Simulation summary

With r2SCAN+rVV10, we obtain for the reaction La-O + HBr → La-Br + H-O of one molecule with one La-O bond in non-crystalline LaAlO3 (at one 2.45 Å bond picked for a low transition state, with the attacked La bonded to 7 O, and the leaving O to 1 Al and 2 La at angles of 96° and 122° to the bond, in the product) (remark: a learned potential made the glass; other bonds change too; the molecule falls apart with no barrier; the attacked bond doesn't fully break) a partial charge of the attacked lanthanum from Bader analysis of 2.17 e, a QTAIM charge of the leaving O atom of -1.49 e, a q_Bader(Br of the molecule) of -0.71 e and a q_Bader(transferred H) of 0.64 e.